DFT results

| Crystal | Symmetry | System | Functional | Remark | Result |
|---|---|---|---|---|---|
| Zn7S2Se2Te3 | R3m | - | PET-OMat-S (machine-learned potential) | - | elastic constant C44 21.61 GPa; ν_VRH 0.290; vL (polycrystal) 4.093 km/s; vt (polycrystal) 2.227 km/s; Debye temperature derived from elastic moduli 252.6 K |
| Al2Fe3Sn | P4/mmm | constrained to the Fe3GaAl2 lattice | r²SCAN | doubtful: it relaxed to a cell whose proportions differ from the given one's by over 8% | electronic density of states near the Fermi level (within about 0.2 eV) 0.693 states/eV per atom; DOS spin polarization near EF -44.76 %; largest local magnetic moment (spin contribution) 2.049 μ_B |
| AsInO8SbY | I-4m2 | - | AM05 | - | calculated smallest direct gap 1.476 eV |
| ordered In0.5Ga0.5Se | Cm | - | r²SCAN | - | calculated band gap Eg 0.77 eV |